First-principles data

Calculations on a C atom (bonded to 3 H and O; one of 4 alike) of intact adsorbed Hf(OMe)4 on amorphous Al2O3 with 7.2 OH per nm² (coverage 0.90 per nm²) with r2SCAN+rVV10 (remark: one small patch, and a learned potential made the glass; the surface is metastable, as it has a lower form; partly dissociated, with a bond stretched by over 18%; a bond of the surface opens) yield an interatomic distance between bonded C and H atoms of 1.10 Å, an interatomic distance between bonded C and O atoms of 1.40 Å and a Δz above the uppermost heavy atom of the adsorbate-free surface of 3.1 Å.

With r2SCAN+rVV10, we obtain for a C atom (bonded to H and 2 C; one of 4 alike) of intact adsorbed benzotriazole on hydroxylated monoclinic HfO$_2$ ($\bar{1}$11) facet with 2.3 terminal OH and 2.3 μ-OH groups per nm² (at a coverage of 0.76/nm²) an interatomic distance between bonded C and H atoms of 1.08 Å, a minimum C–C bond length of 1.38 Å, a C-C bond length (max) of 1.40 Å and a Δz above the uppermost heavy atom of the adsorbate-free surface of 3.9 Å.

Calculations on a C atom (in C4H10Al; bonded to 2 H, C and Al; C-C 1.54 Å, C-Al 1.96 Å) of the adsorbed product of the step O-H* + AlEt3 → O-AlEt2* + C2H6 on α-cristobalite SiO$_2$ (101) with silanol number α$_{OH}$ = 4.9 nm⁻² (single silanols) (at a coverage of 0.61/nm²) with r2SCAN+rVV10 (remark: the product may have lower forms) yield an interatomic distance between bonded C and H atoms of 1.10 Å and a Δz above the uppermost heavy atom of the adsorbate-free surface of 2.1 Å.

With r2SCAN+rVV10, we obtain for a C atom (in C6H15O3Si; bonded to H, O and C, and to Si of the surface) of reacted Si(OEt)4 (split into C6H15O3Si (on Si) and C2H5O (on Si)) on unpassivated silicon (100) in the p(2×2) tilted-dimer structure (at a coverage of 0.85/nm²) (remark: other products may be lower) an interatomic distance between bonded C and H atoms of 1.09 Å, an interatomic distance between bonded C and O atoms of 1.45 Å, a bonded C–C distance of 1.52 Å, a d(C–Si_surf) of 1.95 Å and a Δz above the uppermost heavy atom of the adsorbate-free surface of 1.5 Å.

Calculations on a C atom (bonded to 2 H, C and Ru) of intact adsorbed (2,4-dimethylpentadienyl)(ethylcyclopentadienyl)ruthenium on (2×2)-O_hcp/Ru(0001) at θ_O = 0.25 (at a coverage of 0.99/nm²) with r2SCAN+rVV10 yield an interatomic distance between bonded C and H atoms of 1.09 Å, a bonded C–C distance of 1.42 Å, an interatomic distance between bonded C and Ru atoms of 2.16 Å and a Δz above the uppermost heavy atom of the adsorbate-free surface of 2.1 Å.

With r2SCAN+rVV10, we obtain for a C atom (bonded to 3 H and N) of intact adsorbed MeNH2 on clean Si-Co-Si trilayer-terminated CoSi$_2$(111) (at a coverage of 0.91/nm²) an interatomic distance between bonded C and H atoms of 1.09 Å, an interatomic distance between bonded C and N atoms of 1.49 Å and a Δz above the uppermost heavy atom of the adsorbate-free surface of 2.7 Å.

Calculations on a C atom (bonded to H, O and 2 C) of intact adsorbed AlMe2(OiPr) on pristine NiAl(110) (at a coverage of 1.08/nm²) with r2SCAN+rVV10 yield an interatomic distance between bonded C and H atoms of 1.10 Å, an interatomic distance between bonded C and O atoms of 1.46 Å, a bonded C–C distance of 1.51 Å and a Δz above the uppermost heavy atom of the adsorbate-free surface of 3.0 Å.

Calculations on a C atom (bonded to H and 2 C, and to Mo of the surface; C-C 1.44 to 1.46 Å, C-surface Mo 2.20 Å; one of 3 alike) of intact adsorbed PhSH on clean Mo(110) surface (at a coverage of 0.89/nm²) with r2SCAN+rVV10 (remark: at best metastable, as a reacted form is lower) yield an interatomic distance between bonded C and H atoms of 1.08 Å and a Δz above the uppermost heavy atom of the adsorbate-free surface of 2.3 Å.